{"compound": "reaction Ir(EtCp)(chd)* → Ir(chd)* + (EtCp)* on Ir(211) precovered with 1.6 (EtCp) per nm²", "system": "1.82 nm² cell, chd: 1,3-cyclohexadiene", "method": "rev-vdW-DF2", "remark": "this method missed its lab check on clean surfaces' barriers; an adsorbate's ring lies on the surface, and has nearly left its metal; the barrier may be far too high, as the path may not begin at the reactant's lowest pose", "activation barrier relative to the adsorbed reactant [eV]": 0.88}
{"compound": "reaction Ru(Me-amd)2(CO)2* → Ru(Me-amd)(CO)2* + Me-amd* on Ru(0001) precovered with 15.7 Zn per nm²", "system": "1.59 nm² cell, Me-amd: N,N'-dimethylacetamidinate", "method": "RPBE//rev-vdW-DF2", "remark": "DFT didn't follow the whole path; the reactant is unbound in this method, so this means little", "activation barrier relative to the adsorbed reactant [eV]": 1.48}
{"compound": "reaction SiHCl3* → SiHCl2* + Cl* on Si-terminated MnP-type RhSi(011) (axes b < a < c) precovered with 3.8 PF3 per nm²", "system": "slab cell with a surface area of 1.58 nm²", "method": "r²SCAN+rVV10//rev-vdW-DF2", "remark": "the same calculation in rev-vdW-DF2 missed its lab check on clean surfaces' barriers", "activation barrier relative to the adsorbed reactant [eV]": 1.37, "transition-state level on the energy profile, with the gas-phase reactant as zero [eV]": 0.90}
{"compound": "reaction Al(CH3CH(CH2)CH3)(iPr-amd)* → Al(iPr-amd)* + CH3CH(CH2)CH3* on Al-terminated Ni2Al3(10-11)", "system": "iPr-amd: N,N'-diisopropylacetamidinate", "method": "rev-vdW-DF2", "remark": "this method missed its lab check; a much lower path may exist", "activation barrier relative to the adsorbed reactant [eV]": 1.25}
{"compound": "reaction HfHCpCl2* → HfHCl2* + (Cp)* on Hf/N-terminated HfN(100)", "method": "rev-vdW-DF2", "remark": "this method missed its lab check; DFT didn't follow the whole path", "activation barrier relative to the adsorbed reactant [eV]": 1.44}
{"compound": "surface step Si3H8* → SiH3SiH2* + SiH3* on Si-terminated tetragonal MoSi2(112) with a preadsorbed (CH3)3CN coverage of 2.4 nm⁻²", "system": "slab cell with a surface area of 1.65 nm²", "method": "rev-vdW-DF2", "remark": "this method missed its lab check on clean surfaces' barriers; the barrier may be too high, as the path starts above the reactants' lowest state; the layer rearranges into a higher form than its reference, and a lower one may exist; only an estimate, as no saddle converged", "activation barrier relative to the adsorbed reactant [eV]": 1.55, "reverse E_a relative to isolated adsorbed products [eV]": 2.17, "transition-state level on the energy profile, with the gas-phase reactant as zero [eV]": 1.14}
{"compound": "RuCl2(CO)3* → RuCl2(CO)2* + CO* on RuAl(100) with Al termination and a C2H5 precoverage of 3.7 per nm²", "system": "slab cell with a surface area of 1.07 nm²", "method": "RPBE//rev-vdW-DF2", "remark": "the layer rearranges into a higher form than its reference, and a lower one may exist", "activation barrier relative to the adsorbed reactant [eV]": 1.25}
{"compound": "dissociation of adsorbed SiHCl3 into adsorbed SiHCl2 and Cl on CH2CHCH2-precovered Co/Si-terminated CoSi(100) (3.4 CH2CHCH2/nm²)", "system": "slab cell with a surface area of 1.17 nm²", "method": "RPBE//rev-vdW-DF2", "remark": "the layer rearranges into a higher form than its reference, and a lower one may exist; the barrier may be too high, as the path starts above the reactants' lowest state; the barrier may be too low, as DFT didn't follow the whole path; the reactant is unbound in this method, so this means little", "activation barrier relative to the adsorbed reactant [eV]": 0.75}
{"compound": "the reaction Rh(hfac)(CO)2* → Rh(hfac)(CO)* + CO* on Rh(211) precovered with 5.6 O per nm²", "system": "1.78 nm² cell, hfac: hexafluoroacetylacetonate", "method": "optB88-vdW//rev-vdW-DF2", "remark": "the same calculation in rev-vdW-DF2 missed its lab check on clean surfaces' barriers", "activation barrier relative to the adsorbed reactant [eV]": 0.20, "transition-state level on the energy profile, with the gas-phase reactant as zero [eV]": -1.99}
{"compound": "CF2C(O)CC(CF2)O* → CF2C(O)CC(CF)O* + F* step on a η2-CuAl(001) slab with Al/Cu termination, Miller indices referred to axes b < c < a", "method": "optB88-vdW//rev-vdW-DF2", "remark": "the same calculation in rev-vdW-DF2 missed its lab check; the saddle has no imaginary mode on a rigid slab", "activation barrier relative to the adsorbed reactant [eV]": 0.20}
{"compound": "reaction Mo(C6H6)* → Mo(cyclo[CCHCHCHCHCH])* + H* on Si-terminated Mo3Si(110) precovered with 17.7 Si per nm²", "system": "slab cell with a surface area of 1.35 nm²", "method": "rev-vdW-DF2", "remark": "this method missed its lab check on clean surfaces' barriers; the barrier may be far too high, as the path may not begin at the reactant's lowest pose; the surface itself rearranges; the search may have missed a lower arrangement of the layer; the barrier may be too low, as DFT didn't follow the whole path", "activation barrier relative to the adsorbed reactant [eV]": 1.79}
{"compound": "SiI3N(C(CH3)(NCH(CH3)2))(CH(CH3)2)(a) → SiI2N(C(CH3)(NCH(CH3)2))(CH(CH3)2)(a) + I(a) over NiSi(010) (Ni/Si-terminated, axes b < a < c)", "method": "optB88-vdW//rev-vdW-DF2", "remark": "the same calculation in rev-vdW-DF2 missed its lab check; the surface itself rearranges; a lower, chelated state may have been missed", "activation barrier relative to the adsorbed reactant [eV]": 0.30}